First-principles data

DFT-PBEsol run on orthorhombic Zr₃N₂ (Immm), neutral zirconium-site vacancy (site 1 of 2), 35-atom cell, Zr-rich finished: formation enthalpy = 4.1 eV
DFT-HSE06 run on orthorhombic Mo₃Nb₂Ta (Pmma), neutral tantalum antisite on the niobium site (next to 4 Mo and 4 Nb), 24-atom cell, from the pure elements (remark: doubtful: it includes the strain energy of another functional's geometry) finished: formation enthalpy = 0.0 eV
PET-OMAD-S (machine-learned potential) run on orthorhombic CuRu₄Ta₃ (Pmmm), neutral ruthenium-site vacancy (next to 6 Ru and 8 Ta), 32-atom cell, from the pure elements finished: formation enthalpy = 2.1 eV
PBEsol+D3(BJ) run on rhombohedral Ga₇P₆Sb (R3m), neutral gallium-site vacancy (site 6 of 7), 42-atom cell, from the pure elements (remark: doubtful: it includes the strain energy of another functional's geometry) finished: formation enthalpy = 4.0 eV
DFT-r2SCAN run on tetragonal SnPt₆Mg (P4/mmm), neutral tin-site vacancy, 32-atom cell, from the pure elements finished: formation enthalpy = 2.6 eV
DFT-PBEsol run on rhombohedral Cr₂Sr₃O₈ (R3̄m), neutral oxygen-site vacancy (2-fold site), 26-atom cell, from the pure elements (remark: doubtful: the cell isn't fully relaxed) finished: formation enthalpy = 4.8 eV
DFT-PBEsol run on orthorhombic VInO₄ (Pnc2), neutral vanadium-site vacancy, 24-atom cell, from the pure elements finished: formation enthalpy = 15.5 eV
MACE-MPA-0 (machine-learned potential) run on tetragonal Ga₄InPt₃La₂ (P4̄m2), neutral indium antisite on the lanthanum site, 30-atom cell, from the pure elements finished: formation enthalpy = 3.0 eV
DFT-HSE06 run on tetragonal AgAuPdSc (I4̄m2), neutral palladium-site vacancy, 32-atom cell, from the pure elements (remark: doubtful: it includes the strain energy of another functional's geometry) finished: formation enthalpy = 2.2 eV
MS1 run on Zr4SnS8 (R-3m), neutral S interstitial, 26-atom cell, from the pure elements (remark: doubtful: it includes the strain energy of another functional's geometry) finished: formation enthalpy = 1.2 eV
DFT-HSE06 run on PtAu3 (C2/m), neutral H interstitial, 32-atom cell, Pt-rich (remark: doubtful: it includes the strain energy of another functional's geometry) finished: formation enthalpy = 0.5 eV
DFT-HSE06 run on monoclinic AlGa₂N₃ (Pm), neutral gallium-site vacancy (site 1 of 4), 48-atom cell, from the pure elements finished: formation enthalpy = 7.8 eV
DFT-r2SCAN run on monoclinic ordered Hf₃.₅Zr₀.₅N₃ (Pm), neutral oxygen at an interstitial site, 28-atom cell, from the pure elements (remark: doubtful) finished: formation enthalpy = -5.1 eV
GAM run on trigonal ordered Sn₀.₃₁₂₅Ge₀.₆₂₅Si₀.₀₆₂₅ (P3m1), neutral interstitial tin, 48-atom cell, from the pure elements (remark: doubtful: it includes the strain energy of another functional's geometry) finished: formation enthalpy = 1.9 eV
DFT-r2SCAN run on rhombohedral ordered W₀.₅Mo₀.₅ (R3), neutral molybdenum-site vacancy (12-fold site), 32-atom cell, Mo-rich finished: formation enthalpy = 3.8 eV
SevenNet-0 (machine-learned potential) run on orthorhombic ordered WS₀.₅Te₁.₅ (Pmn2₁), neutral sulfur antisite on the tungsten site (next to 6 Te), 24-atom cell, from the pure elements (remark: doubtful: it includes the strain energy of another functional's geometry) finished: formation enthalpy = 0.5 eV
PET-OMat-S (machine-learned potential) run on rhombohedral Cu₃Co₃S₈ (R3̄m), neutral sulfur-site vacancy (next to 2 Co and 2 Cu), 28-atom cell, from the pure elements finished: formation enthalpy = 1.2 eV
DFT-r2SCAN run on orthorhombic ordered Ga₀.₆Al₀.₄As₀.₆Sb₀.₄ (Imm2), neutral interstitial arsenic, 30-atom cell, from the pure elements finished: formation enthalpy = 2.9 eV
OFR2 run on tetragonal InHfMg₂ (P4/mmm), neutral magnesium-site vacancy, 32-atom cell, from the pure elements (remark: doubtful: it includes the strain energy of another functional's geometry) finished: formation enthalpy = 1.6 eV
DFT-r2SCAN run on tetragonal Zr₁₂HfMg₃ (P4/mmm), neutral magnesium antisite on the zirconium site (site 5 of 5), 32-atom cell, from the pure elements finished: formation enthalpy = 0.4 eV
PET-OMat-S (machine-learned potential) run on triclinic Cu₁₁CaSi (P1̄), neutral copper-site vacancy (next to 1 Ca, 12 Cu and 1 Si), 26-atom cell, from the pure elements finished: formation enthalpy = 0.9 eV
DFT-HSE06 run on Rh4Ni (I4/mmm), neutral Ni vacancy, 25-atom cell, Rh-rich (remark: doubtful: it includes the strain energy of another functional's geometry) finished: formation enthalpy = 1.9 eV
DFT-HSE06 run on monoclinic HgCu₂Br₃I (Cm), neutral bromine-site vacancy (site 1 of 2), 35-atom cell, from the pure elements (remark: doubtful: it includes the strain energy of another functional's geometry) finished: formation enthalpy = 2.5 eV
DFT-r2SCAN run on PbBPO5 (P3121), neutral P interstitial, 24-atom cell, from the pure elements finished: formation enthalpy = 4.4 eV